First-principles data

Compound & Symmetry & Theory & Magnetic moment [Bohr magnetons per atom] \\
\hline
Ag2HgSnSeS3 & Cm & r2SCAN+rVV10 & 0.00 \\